DFT results

According to MACE-MPA-0 (machine-learned potential), Cu1 In1 Mg2 S4 (I-42m) has a K_0 of 59 GPa.
At the SevenNet-0 (machine-learned potential) level, F2 I2 Mg1 Rb2 (I4/mmm) shows a K_0 of 13 GPa.
According to SevenNet-0 (machine-learned potential), Al4 Ge2 Mn1 Y2 (I4/mmm) has a K_0 of 91 GPa.
At the PET-OMat-S (machine-learned potential) level, Al1 Co1 Cu1 (I4mm) shows a K_0 of 152 GPa.
At the DFT (PBEsol) level, InAs (Pa-3) shows a K_0 of 55 GPa. Experiment gives InAs (F-43m) a bulk modulus of 61 GPa.
At the MACE-MPA-0 (machine-learned potential) level, Ag1 Ir2 La2 (Cmmm) shows a K_0 of 81 GPa.
According to DFT (PBEsol), Ga1 O3 Y1 (Imma) has a K_0 of 182 GPa.
At the SevenNet-0 (machine-learned potential) level, Co1 Ta7 (Pm-3) shows a K_0 of 205 GPa.